formula  experimental value  method  result
guanajuatite (Bi2Se3)  Bi2Se3 (R-3m): cohesive energy = 2.62 eV per atom (heats of formation); Bi2Se3 (hexagonal, R-3m): density = 7.5 g/cm³ (298 K)  r2SCAN+rVV10  density 7.65 g/cm³; cohesive energy 3.07 eV/atom
full-Heusler Co2MnGa  -  DFT (r2SCAN)  density 8.80 g/cm³; energy above competing phases 1 meV/atom; cohesive energy 4.10 eV/atom; states at Fermi level 0.60 per eV per atom